First-principles data

With r2SCAN, we obtain for MgNiGe (space group Pnma, orthorhombic) a formation energy of -0.36 eV per atom. With r2SCAN, we obtain for Eu₆AsO₁₂ (space group R3̄, rhombohedral) a volume of 13.8 Å³ per atom.